According to r²SCAN+rVV10, with independent particles, AlZn7 (P-6m2, No. 187) has a 365 nm k value of the film of 4.56 and a film RI at 365 nm of 0.87.
At the r²SCAN, with independent particles level, alpha-Mg shows a 365 nm k value of the film of 3.19 and a film RI at 365 nm of 0.23.
At the r²SCAN, with independent particles level, Heusler InPd2Zr shows a 365 nm k value of the film of 2.28 and a film RI at 365 nm of 3.24.
According to r²SCAN, with independent particles, AlPd6V (P4/mmm, No. 123) has a 365 nm k value of the film of 3.20 and a film RI at 365 nm of 1.93.
According to r²SCAN, with independent particles, VAs (Cmcm) has a 365 nm k value of the film of 2.13 and a film RI at 365 nm of 3.00.
According to r²SCAN, with independent particles, BNi2 (I4/mcm, No. 140) has a 365 nm k value of the film of 2.49 and a film RI at 365 nm of 1.95.
According to r²SCAN, with independent particles, BaCu2Sb2 (P4/nmm, No. 129) has a 365 nm k value of the film of 2.60 and a film RI at 365 nm of 2.46.
At the r²SCAN, with independent particles level, B2OsSc (Pnma, No. 62) shows a 365 nm k value of the film of 2.23 and a film RI at 365 nm of 3.13.
According to r²SCAN, with independent particles, In3RuY4 (P4/mmm, No. 123) has a 365 nm k value of the film of 2.69 and a film RI at 365 nm of 2.19.
According to r²SCAN, with independent particles, AgFe3 (Pm-3m, No. 221) has a 365 nm k value of the film of 2.82 and a film RI at 365 nm of 1.88.
According to r²SCAN, with independent particles, Hf2MnZn (P4/mmm, No. 123) has a 365 nm k value of the film of 3.06 and a film RI at 365 nm of 3.31.
According to r²SCAN with the gap of HSE06, with independent particles, Ag2BeSiTe4 (I-4, No. 82) has a 365 nm k value of the film of 0.89 and a film RI at 365 nm of 3.74.